Computed values

Formula; Symmetry; Method; Average distance between Ir and its 12 nearest neighbours [Å]
RuIr3; Imm2; PBEsol; 2.701